silicon, F$_\text{i}$-Bi$_\text{Si}$ associate, q = 0 | DFT (r2SCAN) (remark: such values missed their lab check; one k-point can split like atoms by about 0.3 eV; the frozen core may make Si's shifts 10 to 20% too large) | mean initial-state Si 2p binding energy shift of 3 atoms at 5.9 Å from the defect centre, relative to the pristine crystal -0.19 eV
zinc-blende SiGe (F-43m), interstitial Cu, an ordered alloy, charge +1 | DFT (r2SCAN) (remark: such values missed their lab check; one k-point can split like atoms by about 0.3 eV; the frozen core may make Si's shifts 10 to 20% too large) | mean initial-state Si 2p binding energy shift of 4 atoms at 2.5 Å from the defect centre, relative to the pristine crystal 0.43 eV | mean initial-state Si 2p binding energy shift of 5 atoms at 4.6 Å from the defect centre, relative to the pristine crystal 0.25 eV
alpha-quartz SiO2 (P3221), As on Si's site next to C on O's site, charge -1 | DFT (r2SCAN) (remark: such values missed their lab check; the frozen core may make Si's shifts 10 to 20% too large) | Si 2p binding energy shift relative to defect-free bulk in the initial-state approximation (single atom 2.3 Å from the defect centre) -1.85 eV | Si 2p binding energy shift relative to defect-free bulk in the initial-state approximation (single atom 3.3 Å from the defect centre) -0.90 eV | Si 2p binding energy shift relative to defect-free bulk in the initial-state approximation (single atom 3.4 Å from the defect centre) -1.29 eV | Si 2p binding energy shift relative to defect-free bulk in the initial-state approximation (single atom 3.6 Å from the defect centre) -1.23 eV
4H-silicon carbide, F$_\text{C}$-B$_\text{C}$ associate, 4H host, defect of charge 0 at the C site having 4 Si atoms 1.89 Å away | DFT (r2SCAN) (remark: such values missed their lab check; the frozen core may make Si's shifts 10 to 20% too large) | Si 2p binding energy shift relative to defect-free bulk in the initial-state approximation (single atom 4.2 Å from the defect centre) 0.20 eV